First-principles data

[r²SCAN+rVV10] fluorinated wurtzite ZnO(10-10), with 11.9 F per nm², surface Zn atom (bonded to 3 O and F, and to O of the adsorbate; 2.5 Å below the adsorbate-free surface's top heavy atom) beside reacted HCOOH (split into CHO2 (on Zn) and H (on O)), surface coverage 0.75 nm⁻² (remark: the surface is metastable, as it has a lower form; other products may be lower): length of the shortest zinc–oxygen bond = 1.99 angstrom, longest Zn-O bond distance = 2.02 angstrom, Zn–F bond length = 2.14 angstrom, r(Zn_surf–O_ads) = 2.13 angstrom
[r²SCAN+rVV10] clean a-InGaZnO4 slab, surface Zn atom (bonded to 3 O, and to Cl of the adsorbate; 1.6 Å below the adsorbate-free surface's top heavy atom) beside intact adsorbed TiCl4, surface coverage 0.86 nm⁻² (remark: one small patch, and a learned potential made the glass): length of the shortest zinc–oxygen bond = 1.93 angstrom, longest Zn-O bond distance = 2.01 angstrom, r(Zn_surf–Cl_ads) = 2.27 angstrom